Relaxed structures from a DFT study of Mg on Hf's site next to Sr on Hf's site in HfZrO4 (Pc)

They can include metastable forms and reference structures, such as a clean host or a free molecule. Learned potentials proposed many of the starting structures, and made any amorphous part.

A periodic cell (Hf22MgO96SrZr24), relaxed in HSE06:
144
Lattice="-5.2703 -10.0914 5.0721 -5.2277 5.0457 -10.1443 5.2845 -5.0457 -10.1443" pbc="T T T"
Zr 0.032 -1.111 -17.844
O -1.459 -4.944 -16.596
O -1.184 0.165 -16.558
O 1.652 -2.657 -16.011
O 0.211 -2.401 -16.048
Hf -2.386 -6.169 -15.164
Sr -2.459 -1.422 -15.229
Mg 0.28 -4.099 -15.013
O -3.904 -5.259 -13.929
O -1.222 -4.864 -13.944
O -3.912 -0.118 -13.918
O -1.126 0.191 -13.903
O -4.507 -7.94 -13.421
O -1.88 -7.213 -13.406
O -4.415 -2.792 -13.436
O 0.791 -2.89 -13.286
O -1.83 -2.237 -13.075
Zr -2.722 -8.883 -12.668
Zr -0.12 -6.203 -12.678
Zr 2.46 -3.887 -12.687
Zr -2.728 1.133 -12.734
Zr -5.381 -6.299 -12.623
Zr -2.753 -3.924 -12.633
Zr -0.118 -1.221 -12.637
O -3.907 -10.234 -11.428
O -1.33 -9.864 -11.39
O 1.285 -5.266 -11.386
O -4.025 -5.237 -11.373
O -1.352 -4.869 -11.386
O 3.892 -4.841 -11.417
O -3.977 -0.216 -11.416
O -1.374 0.202 -11.376
O -3.318 -7.879 -10.878
O -5.977 -2.225 -10.944
O -3.301 2.194 -10.934
O -5.947 -7.246 -10.823
O -0.671 -7.221 -10.846
O -3.319 -2.907 -10.778
O 1.981 -2.902 -10.83
O -0.616 -2.136 -10.697
Hf -2.41 -1.206 -10.161
Hf -5.001 1.187 -10.207
Hf -2.4 -11.141 -10.131
Hf -5.076 -8.96 -10.135
Hf 0.226 -8.888 -10.144
Hf -2.434 -6.217 -10.125
Hf 2.856 -6.188 -10.15
Hf -5.077 -3.867 -10.112
Hf 0.231 -3.868 -10.115
O -6.418 0.186 -8.963
O -3.798 -10.26 -8.872
O -1.186 -9.88 -8.862
O -3.815 -5.23 -8.858
O 1.482 -5.232 -8.885
O 4.11 -4.886 -8.944
O -1.183 -4.841 -8.882
O -3.821 -0.194 -8.912
O -1.208 0.194 -8.862
O -6.445 -4.87 -8.85
O -4.469 2.2 -8.47
O -1.885 -12.247 -8.357
O 0.782 -7.903 -8.354
O -7.152 -2.187 -8.4
O -4.529 -7.901 -8.325
O -7.164 -7.217 -8.316
O -1.906 -7.221 -8.339
O -4.575 -2.873 -8.293
O 0.735 -2.88 -8.308
O -1.946 -2.149 -8.286
O 3.412 -7.185 -8.163
Zr 2.586 -8.972 -7.825
Zr -0.138 -6.203 -7.656
Zr -2.799 1.116 -7.663
Zr -0.228 -11.316 -7.62
Zr -2.792 -8.888 -7.58
Zr -5.4 -6.234 -7.599
Zr -8.021 -3.834 -7.611
Zr -2.795 -3.849 -7.598
Zr -0.159 -1.215 -7.609
Zr -5.382 -1.148 -7.557
Zr 2.529 -3.925 -7.545
O 1.142 -5.166 -6.41
O -1.437 -4.854 -6.351
O -3.967 -0.192 -6.354
O -4.018 -10.28 -6.306
O -1.438 -9.904 -6.276
O -9.274 -5.188 -6.335
O -4.047 -5.224 -6.321
O -6.672 -4.834 -6.309
O -1.418 0.231 -6.323
O 1.276 -9.933 -6.23
O -8.645 -2.708 -5.881
O -0.699 -12.228 -5.805
O 1.72 -8.605 -5.847
O -3.342 -7.894 -5.803
O -5.946 -7.218 -5.773
O -0.665 -7.185 -5.85
O 1.949 -2.887 -5.766
O -5.959 -2.177 -5.755
O -0.712 -2.168 -5.79
O -3.341 -2.879 -5.749
Hf 0.188 -13.933 -5.103
Hf -5.088 -8.93 -5.068
Hf -7.684 -6.247 -5.083
Hf -2.466 -6.189 -5.109
Hf -5.082 -3.869 -5.05
Hf 0.179 -3.874 -5.08
Hf -2.46 -1.168 -5.082
Hf -2.49 -11.305 -5.037
Hf -0.152 -8.8 -4.803
O -3.86 -10.284 -3.788
O -3.821 -5.264 -3.794
O -9.044 -5.193 -3.836
O -6.445 -4.877 -3.786
O -1.257 -4.879 -3.828
O -3.821 -0.267 -3.762
O -1.215 0.184 -3.814
O -1.298 -10.017 -3.698
O -1.76 -7.423 -3.474
O -1.912 -12.34 -3.254
O -4.527 -7.91 -3.263
O -7.176 -7.235 -3.265
O 0.712 -2.821 -3.287
O -4.569 -2.905 -3.202
O -1.92 -2.181 -3.243
Zr -0.14 -6.164 -2.564
Zr -2.826 -8.95 -2.501
Zr -5.421 -6.241 -2.531
Zr -2.788 -3.857 -2.54
Zr -0.148 -1.174 -2.539
O -4.062 -10.29 -1.252
O -4.032 -5.243 -1.253
O -1.39 -4.88 -1.31
O -1.436 -9.921 -1.216
O -3.41 -7.882 -0.764
O -6.112 -7.268 -0.734
O -0.709 -2.173 -0.712
O -3.278 -2.905 -0.638
Hf -2.468 -11.283 0.038
Hf -5.121 -8.931 -0.004
Hf -2.441 -6.253 -0.037
O -3.844 -10.237 1.263
O -3.861 -5.302 1.273
O -4.594 -7.906 1.79

A periodic cell (Hf22MgO96SrZr24), relaxed in DD-r2SCAN (20.5% exact exchange):
144
Lattice="-5.2573 -10.0683 5.0593 -5.2122 5.0342 -10.1186 5.2723 -5.0342 -10.1186" pbc="T T T"
Zr 0.042 -1.108 -17.799
O -1.437 -4.93 -16.558
O -1.162 0.174 -16.516
O 0.202 -2.382 -15.989
O 1.646 -2.654 -15.949
Sr -2.429 -1.429 -15.2
Hf -2.366 -6.151 -15.129
Mg 0.287 -4.091 -14.985
O -3.891 -5.257 -13.905
O -1.217 -4.836 -13.916
O -3.896 -0.131 -13.892
O -1.116 0.195 -13.874
O -4.492 -7.931 -13.377
O -1.874 -7.181 -13.363
O -4.411 -2.806 -13.396
O 0.782 -2.897 -13.241
O -1.838 -2.207 -13.015
Zr 2.466 -3.879 -12.658
Zr -2.711 1.125 -12.707
Zr -2.703 -8.862 -12.638
Zr -5.359 -6.281 -12.594
Zr -0.109 -6.184 -12.65
Zr -2.737 -3.912 -12.602
Zr -0.105 -1.215 -12.605
O -3.88 -10.214 -11.401
O -1.311 -9.839 -11.361
O 1.301 -5.26 -11.36
O -1.33 -4.851 -11.358
O 3.901 -4.824 -11.39
O -3.949 -0.221 -11.391
O -3.996 -5.228 -11.349
O -1.351 0.208 -11.35
O -5.946 -2.216 -10.901
O -3.279 2.184 -10.895
O -3.295 -7.865 -10.836
O -5.916 -7.223 -10.783
O -0.654 -7.2 -10.806
O 1.99 -2.9 -10.791
O -3.296 -2.908 -10.733
O -0.597 -2.125 -10.654
Hf -4.978 1.179 -10.186
Hf -2.386 -11.115 -10.106
Hf -5.051 -8.939 -10.11
Hf 0.233 -8.87 -10.117
Hf -2.417 -6.2 -10.1
Hf 2.858 -6.17 -10.126
Hf -5.055 -3.862 -10.087
Hf 0.239 -3.862 -10.092
Hf -2.395 -1.201 -10.139
O -3.785 -10.244 -8.852
O 1.478 -5.229 -8.869
O 4.1 -4.865 -8.923
O -1.179 -4.823 -8.862
O -3.808 -0.201 -8.894
O -6.396 0.19 -8.948
O -1.179 -9.853 -8.842
O -3.803 -5.227 -8.84
O -6.428 -4.853 -8.832
O -1.203 0.2 -8.845
O -7.13 -2.172 -8.371
O -4.462 2.183 -8.438
O -1.879 -12.211 -8.327
O -4.515 -7.895 -8.291
O 0.778 -7.899 -8.318
O -7.145 -7.191 -8.286
O -1.899 -7.195 -8.308
O -4.562 -2.881 -8.261
O 0.736 -2.885 -8.278
O -1.94 -2.134 -8.256
O 3.401 -7.153 -8.13
Zr 2.591 -8.947 -7.812
Zr -0.213 -11.288 -7.599
Zr -2.775 -8.869 -7.562
Zr -5.377 -6.218 -7.581
Zr -0.128 -6.188 -7.634
Zr -7.99 -3.828 -7.595
Zr -2.776 -3.844 -7.581
Zr -0.149 -1.211 -7.591
Zr -2.783 1.115 -7.644
Zr 2.53 -3.919 -7.529
Zr -5.356 -1.146 -7.543
O 1.156 -5.159 -6.395
O -3.99 -10.26 -6.291
O -1.416 -9.88 -6.263
O -9.232 -5.178 -6.319
O -4.02 -5.216 -6.306
O -6.637 -4.818 -6.294
O -1.416 -4.844 -6.334
O -3.943 -0.193 -6.338
O -1.4 0.231 -6.31
O 1.285 -9.905 -6.22
O -8.613 -2.7 -5.86
O -0.684 -12.194 -5.775
O 1.75 -8.586 -5.821
O -3.318 -7.882 -5.773
O -0.646 -7.169 -5.815
O -0.698 -2.162 -5.763
O -5.917 -7.195 -5.743
O -3.32 -2.877 -5.722
O 1.956 -2.884 -5.74
O -5.931 -2.168 -5.726
Hf 0.197 -13.902 -5.091
Hf -5.067 -8.911 -5.056
Hf -7.657 -6.229 -5.073
Hf -2.451 -6.174 -5.092
Hf 0.188 -3.87 -5.069
Hf -2.446 -1.165 -5.069
Hf -2.477 -11.278 -5.023
Hf -5.059 -3.862 -5.039
Hf -0.127 -8.803 -4.812
O -3.848 -10.265 -3.781
O -3.812 -5.257 -3.787
O -9.018 -5.184 -3.833
O -6.427 -4.856 -3.78
O -1.252 -4.854 -3.822
O -3.811 -0.268 -3.761
O -1.211 0.188 -3.809
O -1.291 -9.979 -3.695
O -1.775 -7.373 -3.433
O 0.709 -2.83 -3.266
O -1.907 -12.297 -3.235
O -4.523 -7.903 -3.243
O -7.163 -7.204 -3.246
O -4.556 -2.906 -3.182
O -1.916 -2.162 -3.221
Zr -0.133 -6.154 -2.564
Zr -2.81 -8.924 -2.494
Zr -5.4 -6.224 -2.526
Zr -2.77 -3.849 -2.532
Zr -0.137 -1.172 -2.533
O -1.371 -4.865 -1.307
O -4.037 -10.271 -1.248
O -1.417 -9.895 -1.215
O -4.008 -5.233 -1.249
O -3.393 -7.868 -0.746
O -6.091 -7.252 -0.723
O -0.695 -2.163 -0.696
O -3.255 -2.906 -0.613
Hf -2.454 -11.256 0.035
Hf -5.101 -8.915 -0.006
Hf -2.427 -6.236 -0.038
O -3.835 -10.223 1.256
O -3.849 -5.298 1.27
O -4.584 -7.9 1.794

A periodic cell (Hf22MgO96SrZr24), relaxed in r2SCAN:
144
Lattice="-5.2808 -10.1022 5.078 -5.2348 5.0511 -10.1561 5.2962 -5.0511 -10.1561" pbc="T T T"
Zr 0.046 -1.113 -17.868
O -1.437 -4.947 -16.617
O -1.166 0.181 -16.577
O 1.657 -2.664 -15.999
O 0.186 -2.381 -16.042
Sr -2.431 -1.428 -15.262
Hf -2.371 -6.174 -15.189
Mg 0.291 -4.107 -15.048
O -3.9 -5.284 -13.956
O -1.217 -4.851 -13.967
O -3.91 -0.136 -13.946
O -1.119 0.198 -13.929
O -4.518 -7.962 -13.426
O -1.884 -7.203 -13.412
O -4.446 -2.826 -13.442
O 0.782 -2.91 -13.283
O -1.85 -2.214 -13.064
Zr -2.723 1.127 -12.757
Zr -2.714 -8.892 -12.69
Zr -0.108 -6.204 -12.699
Zr -2.751 -3.929 -12.652
Zr 2.477 -3.894 -12.707
Zr -0.106 -1.218 -12.654
Zr -5.382 -6.301 -12.643
O -3.897 -10.247 -11.443
O -1.317 -9.867 -11.402
O 1.306 -5.279 -11.4
O -4.016 -5.246 -11.388
O -1.338 -4.866 -11.397
O 3.917 -4.837 -11.43
O -3.968 -0.223 -11.432
O -1.359 0.209 -11.39
O -3.307 -7.889 -10.873
O -5.971 -2.224 -10.933
O -3.293 2.194 -10.932
O -5.939 -7.247 -10.819
O -0.655 -7.224 -10.841
O -3.311 -2.915 -10.771
O 2.001 -2.907 -10.827
O -0.602 -2.136 -10.692
Hf -5.071 -8.968 -10.153
Hf 0.238 -8.899 -10.156
Hf 2.874 -6.19 -10.166
Hf -2.404 -1.207 -10.181
Hf -4.999 1.184 -10.228
Hf -2.393 -11.146 -10.149
Hf -2.424 -6.221 -10.139
Hf -5.075 -3.874 -10.128
Hf 0.243 -3.875 -10.131
O 4.122 -4.879 -8.957
O -6.419 0.191 -8.982
O -3.8 -10.283 -8.885
O -1.183 -9.882 -8.877
O -3.814 -5.249 -8.873
O 1.49 -5.25 -8.901
O -6.451 -4.868 -8.865
O -1.177 -4.837 -8.894
O -3.821 -0.207 -8.93
O -1.204 0.203 -8.879
O -4.487 2.184 -8.467
O -1.893 -12.251 -8.359
O -7.166 -2.178 -8.401
O -4.539 -7.925 -8.321
O 0.777 -7.93 -8.345
O -7.181 -7.213 -8.316
O -1.911 -7.216 -8.336
O -4.585 -2.895 -8.291
O 0.737 -2.897 -8.309
O -1.952 -2.139 -8.287
O 3.414 -7.175 -8.161
Zr 2.606 -8.979 -7.844
Zr -0.127 -6.211 -7.663
Zr -2.793 1.117 -7.678
Zr -0.217 -11.332 -7.634
Zr -2.787 -8.899 -7.593
Zr -5.4 -6.239 -7.612
Zr -2.786 -3.858 -7.611
Zr 2.544 -3.931 -7.561
Zr -8.023 -3.842 -7.627
Zr -0.148 -1.216 -7.623
Zr -5.376 -1.15 -7.577
O 1.16 -5.176 -6.417
O -1.423 -4.862 -6.355
O -3.96 -0.198 -6.361
O -4.01 -10.297 -6.311
O -1.423 -9.913 -6.286
O -9.275 -5.197 -6.341
O -4.04 -5.235 -6.326
O -6.669 -4.833 -6.315
O -1.408 0.233 -6.331
O 1.294 -9.944 -6.24
O -8.649 -2.708 -5.879
O -0.683 -12.235 -5.794
O 1.776 -8.602 -5.835
O -3.332 -7.908 -5.79
O -5.943 -7.222 -5.762
O -0.647 -7.197 -5.825
O 1.966 -2.893 -5.759
O -0.701 -2.172 -5.783
O -3.332 -2.886 -5.739
O -5.954 -2.178 -5.745
Hf 0.2 -13.949 -5.113
Hf -5.088 -8.941 -5.077
Hf -7.688 -6.25 -5.096
Hf -2.462 -6.195 -5.109
Hf -5.079 -3.876 -5.06
Hf 0.19 -3.884 -5.091
Hf -2.454 -1.169 -5.092
Hf -2.486 -11.313 -5.044
Hf -0.114 -8.845 -4.844
O -3.86 -10.301 -3.796
O -3.826 -5.276 -3.801
O -9.053 -5.204 -3.849
O -6.452 -4.87 -3.795
O -1.254 -4.861 -3.838
O -3.824 -0.272 -3.778
O -1.213 0.191 -3.823
O -1.291 -10.003 -3.71
O -1.808 -7.373 -3.423
O -4.554 -7.934 -3.254
O -7.201 -7.225 -3.258
O 0.708 -2.843 -3.278
O -1.921 -12.332 -3.246
O -4.58 -2.917 -3.194
O -1.929 -2.166 -3.232
Zr -0.138 -6.174 -2.577
Zr -2.822 -8.949 -2.506
Zr -5.423 -6.244 -2.538
Zr -2.782 -3.862 -2.545
Zr -0.137 -1.175 -2.546
O -4.029 -5.251 -1.251
O -1.38 -4.88 -1.31
O -4.059 -10.308 -1.25
O -1.427 -9.927 -1.217
O -3.411 -7.893 -0.744
O -6.123 -7.279 -0.721
O -0.698 -2.172 -0.697
O -3.269 -2.912 -0.611
Hf -2.464 -11.294 0.032
Hf -5.124 -8.947 -0.01
Hf -2.437 -6.258 -0.042
O -3.848 -10.261 1.26
O -3.865 -5.322 1.274
O -4.609 -7.933 1.801
